First-principles data

| formula | symmetry | case | method | result |
|---|---|---|---|---|
| 1T-NbSe2 | P-3m1, #164 | Sc_{Nb}, 25% Sc | rev-vdW-DF2 | density of states within about 0.4 eV of the Fermi energy 0.470 states/eV per atom |
| ordered Cd0.5Hg0.5Te | Pnma, #62 | (001)-oriented surface, 12.0 Å film | TASK | IP 4.77 eV |
| Mg2SiO4 | P-3m1, #164 | Cu_{Mg} (site 2 of 2), 1 in 12 | r2SCAN+rVV10 | energy of substitution 5.14 eV |
| Au2CdSiSe4 | Pmn21, #31 | - | PBEsol | E_form -0.23 eV/atom |
| TaIrCo | P63/mmc, #194 | Nb_{Ta}, 8.33% Nb | r2SCAN+rVV10 | density of states within about 0.4 eV of the Fermi energy 0.636 states/eV per atom |
| ordered GaSe0.5S0.5 | R3m, #160 | 2D slab, 3 layers | r2SCAN+D3(BJ) | cleaving energy 0.27 J/m^2 |
| NbWS2Te2 | - | P_{S} (next to 2 Nb and 1 W) in a sheet, 1 in 12 | SevenNet-0 (machine-learned potential) | energy of substitution 0.85 eV |
| WSeTe | - | 2D slab | PBEsol+SOC | density of states within about 0.4 eV of the Fermi energy 0.273 states/eV per atom |
| Ta4NbCN4 | P3m1 | - | r2SCAN | density of states within about 0.4 eV of the Fermi energy 0.303 states/eV per atom |
| ZrMn2P2 | I4/mmm, #139 | (100)-oriented surface, 5.7 Å film | PBEsol | work function 4.42 eV |
| Ti2Ni | Fd-3m, #227 | Pd_{Ni}, 1 in 8 | r2SCAN | density of states within about 0.4 eV of the Fermi energy 1.201 states/eV per atom |
| Fe13Co3 | P4/mmm | neutral Co vacancy (site 3 of 3), 32-atom cell, Co-rich | r2SCAN | E_f 2.57 eV |